Simulation summary

C4H9Cl2F3O3PTeSb (P21/c) / HISS+SOC / calculated band gap: 4.2 eV
CuCsF6 (R-3), biaxial ε∥ = +1%, (10-10) plane / hybrid DFT (HSE06) / volume: 18 Å³ per atom
Sc3InN4 (Imm2), lattice parameters set to GaSc3N4 values / hybrid DFT (HSE06) / calculated smallest direct gap: 3.071 eV
AgIrLa (Imma) / PET-MAD-S 1.6 (machine-learned potential) / bulk modulus: 108 GPa
SnSe (R-3m) / HISS / calculated smallest direct gap: 0.334 eV [measured: SnSe (Pnma): smallest direct gap = 1.3 eV]
NpPt2Ge2 (I4/mmm) / DFT (PBEsol) (remark: not the ground state) / volume: 18 Å³ per atom
CrTa2Ba3O9 (P-3m1), +2% axial strain along [0001] at fixed cross-section / r2SCAN-L / density of states within about 0.4 eV of the Fermi level: 0.167 states/eV per atom / spin polarisation near the Fermi level: -59.12 % / largest spin moment on one atom: 2.366 μB
AlMn3Ta2 (P4/mmm) / BLYP / net moment: 0.3 μB per atom